Calculated properties

At the r2SCAN+rVV10 level, the reaction SbH3(g) → SbH2* + H* (dissociative adsorption) at the two atoms of one dimer (bare Si and bare Si) on otherwise Cl-covered Si(001)-2×1 (2.36 nm² cell) shows a length of the newly formed Sb–Si bond in the product of 2.61 Å and a length of the newly formed H–Si bond in the product of 1.49 Å.